Calculated properties

[r2SCAN on PBEsol geometries] Al (Fm-3m), pure-edge Lomer dislocation with b = a/2⟨110⟩, Burgers vector 1/2⟨110⟩, line along ⟨110⟩, glide plane (001), core structure: spread on (001), dipole array with cores 42 Å apart (remark: not checked against measurements; the shear moduli aren't converged): core energy above that of the lowest structure in PBEsol = 0.037 eV/Å